crystal	symmetry	system	method	remark	solution energy without ZPE correction [eV]	ZPE-corrected solution energy (ZPE from r2SCAN) [eV]
AlCTa2	P63/mmc	B at a vacancy trap on the C sublattice, B coordination: 6 Ta, incl. E_f(V_C) vs. elemental C, B source: B2H6, H2 released	r2SCAN+rVV10 on rescaled r2SCAN geometries	not checked against measurements	0.16	-0.15